First-principles data

compound; symmetry; system; method; remark; result
gas-phase reaction ScCl2(OEt) → ScCl2 + OEt; -; -; ωB97M-V//PBE0-D3(BJ); "not checked against measurements; unsure, as CCSD(T) disagrees"; "ΔH_diss(298 K) of the bond 476.3 kJ/mol; Gibbs free energy of reaction at 298 K and 1 bar 427 kJ/mol; Gibbs free energy of reaction at 500 K and 1 bar 392 kJ/mol; Gibbs free energy of reaction at 700 K and 1 bar 356 kJ/mol"
Hf₀.₅Zr₀.₅O₂ in the orthorhombic Pbcn structure with 6.25% Gd and 6.25% Ta substitution on the cation sublattice; -; stress-free, one quasi-random Hf14Zr14Gd2Ta2O64 cell; PBEsol; not checked against measurements; "shortest cell edge in the pseudocubic setting 4.969 Å; intermediate pseudocubic lattice parameter 5.201 Å; length of the longest pseudocubic cell edge 5.696 Å"
aqueous half-reaction [Fe(CN)3(H2O)3] + e⁻ ⇌ [Fe(CN)3(H2O)3]⁻; -; ligand, in any protonation state: cyanide; ωB97M-V/C-PCM//B3LYP-D4 with no outer waters and a literature proton hydration energy; "the same calculation in ωB97M-V/SMD missed its lab check; a species may have a lower form"; standard electrode potential relative to the standard hydrogen electrode (SHE) 1.11 V
TaReSi; #189; r2SCAN structure; HSE06; -; "product of bulk resistivity and electron mean free path for current along a, with constant mean free path 22.0 ×10⁻¹⁶ Ω m²; (ρ₀λ)_c, constant mean free path 12.4 ×10⁻¹⁶ Ω m²; ρλ product (constant mean free path, from the direction-averaged conductivity) 17.5 ×10⁻¹⁶ Ω m²"
amorphous In-Ga-Zn-O (In:Ga:Zn = 1:3:2); -; "O atom (bonded to 2 Ga and 1 Zn; 3.44 Å from the defect) at interstitial H (charge -1; as a hydroxyl; nearest metals Ga at 2.3 Å, Zn at 2.5 Å, Ga at 2.8 Å, Zn at 2.8 Å and Ga at 2.9 Å)"; r2SCAN; "such values missed their lab check; a learned potential made the glass; metals trap two of the electrons, and in HSE06 such forms are almost never as stable as charge +1"; "¹⁷O QCC (C_Q) 5.59 MHz; asymmetry parameter η of the electric field gradient tensor 0.21"
reaction C5H6* → C5H5* + H* on the Si-terminated NiSi₂(111) surface; -; -; r²SCAN+rVV10//rev-vdW-DF2; not checked against measurements; reaction energy E_rxn, non-interacting separate adsorbates 0.34 eV
monoclinic HfO2; P21/c; Ru on Hf's site, charge +1, spin 3/2, about C1 symmetry, nucleus: O with 3 Hf at 2.06 to 2.12 Å, 2.76 Å from the atom with the most spin; HSE06; -; "¹⁷O A-tensor eigenvalue of smallest magnitude -1.02 MHz; oxygen-17 hyperfine interaction tensor eigenvalue with the middle absolute value -1.05 MHz; largest-magnitude principal value of the ¹⁷O hyperfine tensor -6.76 MHz; A_iso^core(¹⁷O) 1.25 MHz"
gallium zinc oxide (amorphous, 1 Ga per 5 Zn); -; "O atom (bonded to 4 Zn; 3.20 Å from the defect) at an O vacancy (charge +2; the missing O was bonded to 1 Ga and 3 Zn; nearest metals Zn at 2.3 Å, Zn at 2.4 Å, Ga at 2.7 Å, Zn at 2.7 Å and Zn at 3.2 Å)"; r2SCAN; "not checked against measurements; a learned potential made the glass; without the cell's charged background, about 0.2 eV higher per unit of positive charge; with the core hole its sign may differ"; "initial-state O 1s core-level binding energy shift relative to the O average in the defect-free film 0.42 eV; defect-induced initial-state shift in the O 1s binding energy of the same atom 0.32 eV"